Computed values

ωB97M-V without VV10//ωB97X-D3(BJ) predicts that gaseous Zn(SiMe3)2 (name: bis(trimethylsilyl)zinc) has a dipole moment of 0.00 D.
ωB97M-V without VV10//ωB97X-D3(BJ) gives gaseous ClO (name: chlorine monoxide) a dipole moment of 1.32 D.
PBE0-D3(BJ) predicts that gaseous SiF3(OSiH3) has a dipole moment of 2.05 D, a HOMO energy of -9.70 eV, a calculated HOMO-LUMO gap of 9.01 eV, a zero-point energy of 104.3 kJ/mol, a standard entropy at 298 K of 381 J/(mol K) and a harmonic wavenumber of the strongest infrared band of 1198 cm-1.
ωB97M-V without VV10//ωB97X-D3(BJ) gives gaseous SnCl2I2 (name: dichlorodiiodotin) a dipole moment of 1.43 D.
ωB97M-V without VV10//ωB97X-D3(BJ) predicts that gaseous RuCl3Br (name: bromotrichlororuthenium) (remark: a ground state's spin is unsure) has a dipole moment of 0.19 D.
PBE0-D3(BJ) gives gaseous Si(OMe)3(SH) a dipole moment of 1.14 D, a HOMO energy of -7.50 eV, a calculated HOMO-LUMO gap of 7.25 eV, a zero-point energy of 364.3 kJ/mol, a standard entropy at 298 K of 467 J/(mol K) and a harmonic wavenumber of the strongest infrared band of 1144 cm-1.
PBE0-D3(BJ) predicts that gaseous GaF2(OH) has a dipole moment of 2.06 D, a HOMO energy of -10.09 eV, a calculated HOMO-LUMO gap of 8.08 eV, a zero-point energy of 47.0 kJ/mol, a standard entropy at 298 K of 313 J/(mol K) and a harmonic wavenumber of the strongest infrared band of 763 cm-1.
scalar-relativistic r2SCAN predicts that a neutral Ca atom interacting with a neutral Fe atom in vacuum (lowest electronic state found, positive if the Fe end is positive) has a dipole moment (0.2 Å apart) of 1.54 D, a dipole moment (0.25 Å apart) of -3.41 D, a dipole moment (0.3 Å apart) of -3.29 D, a dipole moment (0.35 Å apart) of -3.38 D, a dipole moment (0.4 Å apart) of -3.45 D and a dipole moment (0.45 Å apart) of -3.45 D.
ωB97X-D3(BJ) predicts that gaseous Ta(NH2NH)Br4 has a dipole moment of 6.77 D.
PBE0-D3(BJ) gives gaseous SbCl3(NH3) a dipole moment of 6.02 D, a HOMO energy of -7.82 eV, a calculated HOMO-LUMO gap of 6.21 eV, a zero-point energy of 107.5 kJ/mol, a standard entropy at 298 K of 409 J/(mol K) and a harmonic wavenumber of the strongest infrared band of 1123 cm-1.
ωB97M-V without VV10//ωB97X-D3(BJ) gives gaseous CrF2 (name: chromium difluoride) a dipole moment of 2.96 D.
scalar-relativistic r2SCAN predicts that an isolated pair of neutral In and I atoms (lowest electronic state found, positive if the I end is positive) has a dipole moment (0.35 Å apart) of 0.04 D, a dipole moment (0.4 Å apart) of 0.25 D, a dipole moment (0.45 Å apart) of 1.30 D, a dipole moment (0.5 Å apart) of 2.08 D, a dipole moment (0.6 Å apart) of -0.24 D and a dipole moment (0.7 Å apart) of 0.94 D.
PBE0-D3(BJ) gives gaseous TiCl3(OPh) a dipole moment of 3.37 D, a HOMO energy of -7.38 eV, a calculated HOMO-LUMO gap of 4.32 eV, a zero-point energy of 261.0 kJ/mol, a standard entropy at 298 K of 476 J/(mol K) and a harmonic wavenumber of the strongest infrared band of 1306 cm-1.
scalar-relativistic r2SCAN predicts that a neutral K atom interacting with a neutral Tl atom in vacuum (lowest electronic state found, positive if the Tl end is positive) has a dipole moment (0.3 Å apart) of 3.09 D, a dipole moment (0.35 Å apart) of 3.25 D, a dipole moment (0.4 Å apart) of 2.34 D, a dipole moment (0.45 Å apart) of -0.88 D, a dipole moment (0.5 Å apart) of -2.23 D and a dipole moment (0.6 Å apart) of -4.02 D.
ωB97M-V without VV10//ωB97X-D3(BJ) gives gaseous Ga(SH) (name: (sulfanyl)gallium) a dipole moment of 1.87 D.
PBE0-D3(BJ) predicts that gaseous AsMe2(SMe) has a dipole moment of 1.02 D, a HOMO energy of -6.42 eV, a calculated HOMO-LUMO gap of 6.02 eV, a zero-point energy of 296.8 kJ/mol, a standard entropy at 298 K of 398 J/(mol K) and a harmonic wavenumber of the strongest infrared band of 3057 cm-1.